B2H6 on clean Mo(110), coverage 0.89 per nm², reacted: split into B2H5 (on Mo) and H (on Mo), 2 B-H bonds opened by rev-vdW-DF2 → shortest adsorbate–surface B–Mo distance 2.30 Å